Computed values

formula, case, functional, remark, ⁶⁷Zn quadrupole coupling C_Q (eQV_zz/h) [MHz], ηQ
low-density amorphous InGaZnO4 (5.24 g/cm³), "Zn atom (bonded to 4 O; 3.09 Å from the defect) at an O vacancy holding one H (charge -1; as H on metal; the missing O was bonded to 2 Ga and 1 Zn; nearest metals Ga at 1.8 Å, Ga at 1.9 Å, Zn at 2.4 Å, Zn at 3.1 Å and Zn at 3.3 Å)", r2SCAN meta-GGA, "such values missed their lab check; a learned potential made the glass; metals trap two of the electrons, and in HSE06 such forms are almost never as stable as charge +1", 28.1, 0.13